- polar o-HfO₂ co-doped on the cation sublattice with Mg (6.25%) and W (6.25%), fully relaxed Hf₂₈Mg₂W₂O₆₄ supercell, one special quasi-random structure: r2SCAN meta-GGA mean static permittivity (at fixed strain) 22.8, static permittivity along the long axis a (at fixed strain) 19.8, static permittivity along b (at fixed strain) 24.9, static permittivity along the polar axis c (at fixed strain) 23.9
- alpha-AlF₃ [R-3c, #167], Arᵢ defect: r²SCAN with HSE06 band edges (remark: a lower state may be missing; a further charge may be stable) lowest stable charge 0.00 e
- c-boron nitride, Cu substituting for B, overall spin moment 2 μB when the defect charge is 0, 1 μB when it is -1, metastable arrangement when it is 0: HSE06 hybrid DFT mass-weighted displacement ΔQ between the charge states (0/-1) 0.78 amu^½ Å, largest displacement of an atom between the charge states (0/-1) 0.07 Å
- β-Si3N4(0001) with 6.0 F and 6.0 NH per nm², C atom (bonded to 3 H and Al; one of 3 alike) of intact adsorbed AlMe3, coverage 0.67 per nm²: HSE06 ΔSCF on r²SCAN+rVV10 geometries (remark: not checked against measurements; at best metastable, as a reacted form is lower) core-level C 1s binding-energy shift (relative to C bonded to 3 H and Al in gaseous AlMe3) -1.31 eV
- bare monoclinic HfO₂(001) in a rearranged form, recoil ejection of O from the surface, T = 0 K, cell area A = 1.06 nm², outward recoil ⊥ surface, O bound to 4 substrate Hf atoms, height −2.13 Å relative to the topmost atom: r²SCAN molecular dynamics (remark: not checked against measurements) outward kinetic energy left to the O once it has escaped (estimated after a recoil of 13.89 eV) 0.36 eV
- Si, Siᵢ–Al_Si, N↑ − N↓ equivalent to 1 μB at q = +2 and 0 μB at q = +1: r2SCAN meta-GGA (remark: it has rearranged away from the named sites; one charge would lose its carrier to a band) mass-weighted displacement ΔQ between the charge states (+2/+1) 0.27 amu^½ Å, largest displacement of an atom between the charge states (+2/+1) 0.01 Å
- Ga-Zn-O in the amorphous phase (Ga:Zn at. ratio 5:1), O atom (neighbours Ga at 1.81 Å (which has 4 O), Ga at 1.91 Å (3 O), Zn at 1.94 Å (4 O); 3.16 Å from the defect) at an O vacancy (charge 0; the missing O was bonded to 3 Ga; nearest metals Ga at 1.6 Å, Ga at 1.6 Å, Ga at 2.9 Å, Zn at 3.7 Å and Ga at 3.7 Å): r²SCAN with half a core hole (remark: such values missed their lab check; a learned potential made the glass) shift of the onset of the O K-edge absorption (relative to the same atom without the defect) -0.58 eV, shift of the centroid of the O K-edge absorption (relative to the same atom without the defect) -0.14 eV
- anatase (TiO₂), N_O–N_O, charge +1, spin 1/2, about Cs symmetry, nucleus: Ti with 5 O at 1.93 to 2.01 Å and 1 N at 2.05 Å, 2.05 Å from the atom with the most spin: r²SCAN on HSE06 geometries (remark: not checked against measurements; this charge is never the stable one) quadrupole coupling eQVzz/h of ⁴⁷Ti 15.0 MHz
- Ta(CH₃)₃Cl₂* → Ta(CH₃)₂Cl₂* + CH₃* on Al-terminated Al₃Ta(110) with 7.2 CH₃ nm⁻² preadsorbed, supercell area of 1.4 nm²: harmonic transition-state theory on rev-vdW-DF2 (remark: this method missed its lab check on clean surfaces' barriers; the layer has a lower arrangement that the search missed; the barrier may be too high, as the path starts above the reactants' lowest state; the layer rearranges into a higher form than its reference, and a lower one may exist; a lower path may have been missed; only an estimate, as no saddle converged; may be too fast, as any rise to the separated fragments isn't counted; DFT didn't follow the whole path) log10 of the forward rate constant in s⁻¹ (200 °C) -1.9, log10 of the forward rate constant in s⁻¹ (300 °C) 0.6, log10 of the forward rate constant in s⁻¹ (400 °C) 2.4, log10 of the reaction probability per collision from the gas (300 °C, if the layer doesn't block it) -13.9
- gas-phase WH₂Cl₃···AlH₃ adduct formed prior to ligand exchange to WH₃Cl₂ and AlH₂Cl, spin doublet: ωB97X-D3(BJ) W-Cl distance (bond that the reaction breaks) 2.28 Å, W-Cl Mayer bond order (bond that the reaction breaks) 1.15, Al-H distance (bond that the reaction breaks) 1.73 Å, Al-H Mayer bond order (bond that the reaction breaks) 0.42, W-H distance (bond that the reaction forms) 1.85 Å, W-H Mayer bond order (bond that the reaction forms) 0.49
- TaN(001)/a-Al₂O₃/TaN(001) MIM structure with 4.8 added oxygen atoms per nm², Al atom (bonded to 4 O at 1.74 to 1.84 Å; 2.0 Å from the defect's centre; 4.0 Å into the amorphous Al2O3 from the electrode's outer plane) at an O vacancy (2.0 Å into the amorphous Al2O3 from the electrode's outer plane) in a stack: r2SCAN meta-GGA (remark: one small model of the interface; the stack has a lower, rebuilt form; includes a wider rearrangement of the stack) Bader charge of Al (ground state) 2.58 e, gain of electrons on the atom with a core hole (in the bands within about 1 eV of the Fermi level) 0.05
- beta-Ga₂O₃ [C2/m, #12], Be_Ga–Be_Ga, charge -1, spin 1/2, on the Ga site with 4 O at a mean 1.84 Å and the Ga site with 4 O at a mean 1.84 Å, about Cs symmetry, nucleus: O with 3 Ga at 1.84 to 1.94 Å, 2.64 Å from the atom with the most spin: r²SCAN on HSE06 geometries (remark: in a test radical the isotropic part was over 25% off the all-electron value) isotropic ¹⁷O hyperfine coupling a -18.4 MHz, axial ¹⁷O hyperfine coupling b (A∥ = a + 2b) -14.1 MHz